{"formula": "Si₂CGe", "sg": "P4̄m2, no. 115", "case": "neutral interstitial Li atom, 32-atom supercell", "xc": "DFT-PBE", "density of states within about 0.4 eV of the Fermi level [states/eV per atom]": 0.187}
{"formula": "Sn4As3P", "sg": "Pm-3m", "xc": "DFT-PBE", "density of states within about 0.4 eV of the Fermi level [states/eV per atom]": 0.341}
{"formula": "TiNbC2", "sg": "R-3m", "case": "neutral Ti vacancy, 28-atom cell", "xc": "DFT-r2SCAN", "density of states within about 0.4 eV of the Fermi level [states/eV per atom]": 0.235}
{"formula": "WSiC2", "sg": "P63mc", "case": "N substituting for C (4-fold site), 1 in 16", "xc": "DFT-r2SCAN", "density of states within about 0.4 eV of the Fermi level [states/eV per atom]": 0.383}
{"formula": "RhCuAl2", "sg": "P4/mmm", "xc": "DFT-PBE", "density of states within about 0.4 eV of the Fermi level [states/eV per atom]": 0.332}
{"formula": "titanium molybdenum nitride (TiMoN₂)", "sg": "Pmm2, no. 25", "case": "neutral Mo-on-Ti antisite, 32-atom supercell", "xc": "DFT-r2SCAN", "density of states within about 0.4 eV of the Fermi level [states/eV per atom]": 0.177}
{"formula": "Nb2CN", "sg": "R-3m", "case": "Bi substituting for Nb, 1 in 14", "xc": "DFT (LDA)", "density of states within about 0.4 eV of the Fermi level [states/eV per atom]": 0.330}
{"formula": "Zr2As3Se", "sg": "P4mm", "xc": "SCAN", "density of states within about 0.4 eV of the Fermi level [states/eV per atom]": 0.213}
{"formula": "intermetallic AuCu₃Sn₄", "sg": "C2, no. 5", "case": "neutral Sn-on-Au antisite, 32-atom supercell", "xc": "PBE+D3(BJ)", "density of states within about 0.4 eV of the Fermi level [states/eV per atom]": 0.339}
{"formula": "intermetallic PtCuAl₄", "sg": "Cmme, no. 67", "xc": "DFT-r2SCAN", "density of states within about 0.4 eV of the Fermi level [states/eV per atom]": 0.375}
{"formula": "barium indium silicide (BaIn₄Si₃)", "sg": "P4/mmm, no. 123", "case": "As atom occupying a Si lattice site (8-fold site), 8.33% As-doped", "xc": "DFT-PBE", "density of states within about 0.4 eV of the Fermi level [states/eV per atom]": 0.472}
{"formula": "tungsten titanium carbide (WTi₅C₆)", "sg": "P1̄, no. 2", "case": "B atom occupying a C lattice site (next to 4 Ti and 2 W), 1 of 18 replaced", "xc": "DFT-PBE", "density of states within about 0.4 eV of the Fermi level [states/eV per atom]": 0.265}
{"formula": "PdNiGe", "sg": "Pmn21", "xc": "DFT-PBEsol", "density of states within about 0.4 eV of the Fermi level [states/eV per atom]": 0.394}
{"formula": "lithium zinc germanide (Li₂ZnGe)", "sg": "F4̄3m, no. 216", "xc": "DFT-r2SCAN", "density of states within about 0.4 eV of the Fermi level [states/eV per atom]": 0.030}
{"formula": "Sn₂CGe", "sg": "P4̄m2, no. 115", "xc": "DFT-PBE", "density of states within about 0.4 eV of the Fermi level [states/eV per atom]": 0.209}
{"formula": "C15 HfZn₂", "sg": "Fd3̄m, no. 227", "xc": "DFT-r2SCAN", "remark": "doubtful", "density of states within about 0.4 eV of the Fermi level [states/eV per atom]": 0.859}
{"formula": "intermetallic Fe₄Co₃Pd", "sg": "Im3̄m, no. 229", "xc": "optB86b-vdW", "remark": "doubtful", "density of states within about 0.4 eV of the Fermi level [states/eV per atom]": 0.995, "spin polarisation near the Fermi level [%]": -67.24}
{"formula": "hafnium tungsten titanium oxide (HfWTi₂O₈)", "sg": "Cmm2, no. 35", "xc": "PBE+U", "density of states within about 0.4 eV of the Fermi level [states/eV per atom]": 0.239, "spin polarisation near the Fermi level [%]": 44.54, "largest spin moment on one atom [μB]": 0.746}
{"formula": "PtSTe", "sg": "P-3m1", "case": "Sb substituting for Te, 1 in 8", "xc": "PBE+D3(BJ)", "density of states within about 0.4 eV of the Fermi level [states/eV per atom]": 0.420}
{"formula": "tantalum tungsten molybdenum nitride (TaWMoN₃)", "sg": "P3m1, no. 156", "xc": "DFT-PBEsol", "density of states within about 0.4 eV of the Fermi level [states/eV per atom]": 0.465}
{"formula": "ZrTi4N5", "sg": "I4/m", "case": "Mo substituting for Ti, 1 in 16", "xc": "DFT-PBEsol", "density of states within about 0.4 eV of the Fermi level [states/eV per atom]": 0.413}
{"formula": "HfTi₃C₃N", "sg": "R3m, no. 160", "case": "Nb atom occupying a Ti lattice site (site 2 of 3), 1 of 12 replaced", "xc": "DFT-PBEsol", "density of states within about 0.4 eV of the Fermi level [states/eV per atom]": 0.216}
{"formula": "Si3CGe2", "sg": "Cm", "xc": "rev-vdW-DF2", "density of states within about 0.4 eV of the Fermi level [states/eV per atom]": 0.085}
{"formula": "intermetallic SrAg₂", "sg": "Imma, no. 74", "case": "neutral missing Ag atom, 24-atom supercell", "xc": "DFT-r2SCAN", "density of states within about 0.4 eV of the Fermi level [states/eV per atom]": 0.390}
{"formula": "intermetallic W₅Mo₃", "sg": "C2/m, no. 12", "case": "Re atom occupying a Mo lattice site (next to 4 Mo and 4 W), 11.1% Re-doped", "xc": "DFT-r2SCAN", "density of states within about 0.4 eV of the Fermi level [states/eV per atom]": 0.511}
{"formula": "Ti₂TaNi₂PdGe₃", "sg": "Amm2, no. 38", "xc": "DFT-PBEsol", "density of states within about 0.4 eV of the Fermi level [states/eV per atom]": 0.632, "energy of mixing from Ti2TaPd3Ge3 and Ti2TaNi3Ge3 in the Amm2 structure [meV/atom]": 3.16}
{"formula": "TaNbCN", "sg": "P3m1", "case": "neutral Ta vacancy, 36-atom cell", "xc": "DFT-PBE", "density of states within about 0.4 eV of the Fermi level [states/eV per atom]": 0.528}
{"formula": "Ti2CN", "sg": "R-3m", "case": "P substituting for N, 25% P", "xc": "DFT (LDA)", "density of states within about 0.4 eV of the Fermi level [states/eV per atom]": 0.345}
{"formula": "intermetallic InAu₂Bi", "sg": "P6̄m2, no. 187", "case": "Ag atom occupying an In lattice site, 12.5% Ag-doped", "xc": "optB88-vdW", "density of states within about 0.4 eV of the Fermi level [states/eV per atom]": 0.350}
{"formula": "ScTe (scandium monotelluride)", "sg": "P6₃/mmc, no. 194", "xc": "DFT-PBE", "density of states within about 0.4 eV of the Fermi level [states/eV per atom]": 0.641}
{"formula": "BaTi₂As₂O", "sg": "P4/mmm, no. 123", "case": "Mn atom occupying a Ti lattice site, 1 of 8 replaced", "xc": "DFT-PBE", "density of states within about 0.4 eV of the Fermi level [states/eV per atom]": 0.552, "spin polarisation near the Fermi level [%]": -6.76, "net spin moment of the cell [μB]": 1.532, "largest spin moment on one atom [μB]": 3.022}
{"formula": "manganese zinc oxide (MnZn₅O₆)", "sg": "P3m1, no. 156", "case": "Ga atom occupying a Zn lattice site (site 4 of 5), 20% Ga-doped", "xc": "DFT-r2SCAN", "density of states within about 0.4 eV of the Fermi level [states/eV per atom]": 0.077, "spin polarisation near the Fermi level [%]": 1.60, "net spin moment of the cell [μB]": 5.025, "largest spin moment on one atom [μB]": 4.472}